Calculated properties

At the HSE06 (partly with r2SCAN force constants) + T-matrix and Boltzmann transport level, N(O) in indium gallium zinc oxide in R3m (ordered model, O site with 3 Ga and 1 Zn neighbors, q = -1, defect density 1e20 cm⁻³, without phonon-carrier scattering) (remark: the same calculation in r2SCAN missed its lab check on dopants that give free carriers; the defect's scattering is probably a little low; the real, disordered material conducts heat much less well) shows a mean defect-induced phonon scattering rate at 1.5 THz of 0.45 ns⁻¹.